compound & space group & functional & result \\
\hline
AuO & P21/c & r2SCAN & density of states effective mass for electrons 3.0 m_e; effective density of states for electrons at room temperature 1.3e+20 cm^-3; gap to the next-higher conduction band 1.14 eV; hole mass 0.86 m_e; hole DOS effective mass 0.98 m_e; effective density of states in the valence band at room temperature 2.4e+19 cm^-3 \\
Al4ZnAs4Se & R3m & r2SCAN & density of states effective mass for electrons 0.86 m_e; effective density of states for electrons at room temperature 2e+19 cm^-3; gap to the next-higher conduction band 0.49 eV; hole mass 0.87 m_e; hole DOS effective mass 1.8 m_e; effective density of states in the valence band at room temperature 6.1e+19 cm^-3 \\
PuCdSr2O6 & P2_1/c & r2SCAN & density of states effective mass for electrons 8.0 m_e; effective density of states for electrons at room temperature 5.7e+20 cm^-3; energy distance to the next-lowest conduction band with the same spin orientation 0.00 eV; hole mass 11 m_e; hole DOS effective mass 9.3 m_e; effective density of states in the valence band at room temperature 7.1e+20 cm^-3 \\
2H-strontium nickelate & - & r2SCAN+U & density of states effective mass for electrons 5.3 m_e; effective density of states for electrons at room temperature 3e+20 cm^-3; gap to the next-higher conduction band 0.00 eV; hole mass 2.0 m_e; hole DOS effective mass 1.9 m_e; effective density of states in the valence band at room temperature 6.8e+19 cm^-3 \\
ordered Cs0.8Rb0.2Br & I4/mmm & r2SCAN+rVV10 & density of states effective mass for electrons 0.38 m_e; effective density of states for electrons at room temperature 5.9e+18 cm^-3; gap to the next-higher conduction band 0.37 eV; hole mass 4.1 m_e; hole DOS effective mass 14 m_e; effective density of states in the valence band at room temperature 1.4e+21 cm^-3 \\
iron pyroborate (Fe2B2O5) & P1 & r2SCAN+U & density of states effective mass for electrons 2.7 m_e; effective density of states for electrons at room temperature 1.1e+20 cm^-3; energy distance to the next-lowest conduction band with the same spin orientation 0.21 eV; hole mass 22 m_e; hole DOS effective mass 14 m_e; effective density of states in the valence band at room temperature 1.3e+21 cm^-3 \\
C16H16N4O & P-1 & r2SCAN+rVV10 & density of states effective mass for electrons 4.7 m_e; effective density of states for electrons at room temperature 2.6e+20 cm^-3; gap to the next-higher conduction band 0.08 eV; hole mass 9.1 m_e; hole DOS effective mass 9.1 m_e; effective density of states in the valence band at room temperature 6.9e+20 cm^-3 \\
barium cobaltite (BaCoO3) & C2 & r2SCAN+U & density of states effective mass for electrons 5.3 m_e; effective density of states for electrons at room temperature 3e+20 cm^-3; energy distance to the next-lowest conduction band with the same spin orientation 0.01 eV; energy separation to the opposite-spin conduction band minimum 0.45 eV; hole mass 5.0 m_e; hole DOS effective mass 2.7 m_e \\
C5H6ClNO5 & P-1 & r2SCAN+rVV10 & density of states effective mass for electrons 4.8 m_e; effective density of states for electrons at room temperature 2.7e+20 cm^-3; gap to the next-higher conduction band 0.10 eV; hole mass 3.8 m_e; hole DOS effective mass 8.0 m_e; effective density of states in the valence band at room temperature 5.7e+20 cm^-3 \\
NaCu2CmF8 & I422 & r2SCAN & density of states effective mass for electrons 3.2 m_e; effective density of states for electrons at room temperature 1.5e+20 cm^-3; energy distance to the next-lowest conduction band with the same spin orientation 0.22 eV; energy separation to the opposite-spin conduction band minimum 3.00 eV; hole mass 26 m_e; hole DOS effective mass 9.0 m_e \\
Sr4AsNTe & Cmcm & r2SCAN+rVV10 & density of states effective mass for electrons 0.38 m_e; effective density of states for electrons at room temperature 5.9e+18 cm^-3; gap to the next-higher conduction band 0.65 eV; hole mass 0.60 m_e; hole DOS effective mass 0.92 m_e; effective density of states in the valence band at room temperature 2.2e+19 cm^-3 \\
BeN2H6Cl2 & P2_1/c & r2SCAN+rVV10 & density of states effective mass for electrons 0.46 m_e; effective density of states for electrons at room temperature 7.8e+18 cm^-3; gap to the next-higher conduction band 1.08 eV; hole mass 7.0 m_e; hole DOS effective mass 8.9 m_e; effective density of states in the valence band at room temperature 6.7e+20 cm^-3 \\
C10H15Cl2CrO & P-1 & r2SCAN+rVV10 & density of states effective mass for electrons 9.7 m_e; effective density of states for electrons at room temperature 7.6e+20 cm^-3; energy distance to the next-lowest conduction band with the same spin orientation 0.00 eV; energy separation to the opposite-spin conduction band minimum 0.61 eV; hole DOS effective mass 11 m_e; effective density of states in the valence band at room temperature 9.6e+20 cm^-3 \\
Rb2CeTbSe4 & P2/m & r2SCAN+rVV10 & density of states effective mass for electrons 1.2 m_e; effective density of states for electrons at room temperature 3.3e+19 cm^-3; energy distance to the next-lowest conduction band with the same spin orientation 0.00 eV; energy separation to the opposite-spin conduction band minimum 0.07 eV; hole DOS effective mass 16 m_e; effective density of states in the valence band at room temperature 1.5e+21 cm^-3 \\
Ba5OSe4 & I4 & r2SCAN+rVV10 & density of states effective mass for electrons 0.76 m_e; effective density of states for electrons at room temperature 1.7e+19 cm^-3; gap to the next-higher conduction band 0.35 eV; hole mass 0.97 m_e; hole DOS effective mass 2.5 m_e; effective density of states in the valence band at room temperature 9.9e+19 cm^-3 \\
C17H14ClN3O4 & C2/c & r2SCAN+rVV10 & density of states effective mass for electrons 5.7 m_e; effective density of states for electrons at room temperature 3.4e+20 cm^-3; gap to the next-higher conduction band 0.00 eV; hole mass 10 m_e; hole DOS effective mass 9.1 m_e; effective density of states in the valence band at room temperature 6.9e+20 cm^-3 \\
Cs2NaScH6 & Fm-3m & r2SCAN & density of states effective mass for electrons 2.2 m_e; effective density of states for electrons at room temperature 8.1e+19 cm^-3; gap to the next-higher conduction band 0.33 eV; hole mass 2.9 m_e; hole DOS effective mass 11 m_e; effective density of states in the valence band at room temperature 9.3e+20 cm^-3 \\
C6H18Cl2N18NiO4 & P3 & r2SCAN+rVV10 & density of states effective mass for electrons 20 m_e; effective density of states for electrons at room temperature 2.3e+21 cm^-3; energy distance to the next-lowest conduction band with the same spin orientation 0.00 eV; energy separation to the opposite-spin conduction band minimum 0.94 eV; hole DOS effective mass 16 m_e; effective density of states in the valence band at room temperature 1.7e+21 cm^-3 \\
PuYK2O6 & Fm-3m & r2SCAN & density of states effective mass for electrons 21 m_e; effective density of states for electrons at room temperature 2.4e+21 cm^-3; energy distance to the next-lowest conduction band with the same spin orientation 0.00 eV; hole mass 5.9 m_e; hole DOS effective mass 27 m_e; effective density of states in the valence band at room temperature 3.6e+21 cm^-3 \\
C26H28O4 & P-1 & r2SCAN+rVV10 & density of states effective mass for electrons 10 m_e; effective density of states for electrons at room temperature 8e+20 cm^-3; gap to the next-higher conduction band 0.01 eV; hole mass 3.9 m_e; hole DOS effective mass 6.4 m_e; effective density of states in the valence band at room temperature 4e+20 cm^-3 \\
Rb2ZnSbH & P21/m & r2SCAN+rVV10 & density of states effective mass for electrons 1.5 m_e; effective density of states for electrons at room temperature 4.4e+19 cm^-3; gap to the next-higher conduction band 0.10 eV; hole mass 1.1 m_e; hole DOS effective mass 6.5 m_e; effective density of states in the valence band at room temperature 4.2e+20 cm^-3 \\
ZnTl2GeS4 & I-42m & r2SCAN+rVV10 & density of states effective mass for electrons 0.39 m_e; effective density of states for electrons at room temperature 6.1e+18 cm^-3; gap to the next-higher conduction band 1.89 eV; hole mass 0.73 m_e; hole DOS effective mass 1.6 m_e; effective density of states in the valence band at room temperature 5e+19 cm^-3 \\
BiNa2AsTe4 & P2/m & r2SCAN+rVV10 & density of states effective mass for electrons 0.19 m_e; effective density of states for electrons at room temperature 2.1e+18 cm^-3; gap to the next-higher conduction band 0.70 eV; hole mass 0.81 m_e; hole DOS effective mass 3.7 m_e; effective density of states in the valence band at room temperature 1.8e+20 cm^-3 \\
ScMgKS3 & P2_1/m & r2SCAN+rVV10 & density of states effective mass for electrons 1.6 m_e; effective density of states for electrons at room temperature 5e+19 cm^-3; gap to the next-higher conduction band 0.33 eV; hole mass 1.5 m_e; hole DOS effective mass 1.7 m_e; effective density of states in the valence band at room temperature 5.5e+19 cm^-3 \\
PbK2Cl8 & C2/m & r2SCAN+rVV10 & density of states effective mass for electrons 6.2 m_e; effective density of states for electrons at room temperature 3.9e+20 cm^-3; gap to the next-higher conduction band 1.51 eV; hole mass 13 m_e; hole DOS effective mass 10 m_e; effective density of states in the valence band at room temperature 8.1e+20 cm^-3 \\
defect pyrochlore Fe2RbF6 & - & r2SCAN+U & density of states effective mass for electrons 38 m_e; effective density of states for electrons at room temperature 6e+21 cm^-3; energy distance to the next-lowest conduction band with the same spin orientation 0.00 eV; hole DOS effective mass 32 m_e; effective density of states in the valence band at room temperature 4.6e+21 cm^-3; separation of the two highest valence bands in the VBM spin channel 0.00 eV \\
Pa2MnCdO8 & C2 & r2SCAN & density of states effective mass for electrons 6.0 m_e; effective density of states for electrons at room temperature 3.7e+20 cm^-3; energy distance to the next-lowest conduction band with the same spin orientation 0.29 eV; hole mass 4.2 m_e; hole DOS effective mass 8.0 m_e; effective density of states in the valence band at room temperature 5.7e+20 cm^-3 \\
Sb5O6(PO4) & P212121 & r2SCAN & density of states effective mass for electrons 5.9 m_e; effective density of states for electrons at room temperature 3.6e+20 cm^-3; gap to the next-higher conduction band 0.00 eV; hole mass 12 m_e; hole DOS effective mass 14 m_e; effective density of states in the valence band at room temperature 1.3e+21 cm^-3 \\
LaAcBiN & P4/nmm & r2SCAN+rVV10 & density of states effective mass for electrons 0.59 m_e; effective density of states for electrons at room temperature 1.1e+19 cm^-3; gap to the next-higher conduction band 0.00 eV; hole mass 0.48 m_e; hole DOS effective mass 2.1 m_e; effective density of states in the valence band at room temperature 7.5e+19 cm^-3 \\
CuLiRb2H4 & Fddd & r2SCAN & density of states effective mass for electrons 0.73 m_e; effective density of states for electrons at room temperature 1.6e+19 cm^-3; gap to the next-higher conduction band 1.04 eV; hole mass 4.1 m_e; hole DOS effective mass 6.4 m_e; effective density of states in the valence band at room temperature 4e+20 cm^-3 \\
Fr2AgCmF6 & Fm-3m & r2SCAN & density of states effective mass for electrons 0.26 m_e; effective density of states for electrons at room temperature 3.3e+18 cm^-3; energy distance to the next-lowest conduction band with the same spin orientation 2.74 eV; energy separation to the opposite-spin conduction band minimum 0.14 eV; hole mass 2.0 m_e; hole DOS effective mass 8.6 m_e \\
EuK2GeSe5 & P2_1/c & r2SCAN+rVV10 & density of states effective mass for electrons 1.1 m_e; effective density of states for electrons at room temperature 2.9e+19 cm^-3; energy distance to the next-lowest conduction band with the same spin orientation 0.00 eV; energy separation to the opposite-spin conduction band minimum 0.02 eV; hole DOS effective mass 24 m_e; effective density of states in the valence band at room temperature 3e+21 cm^-3 \\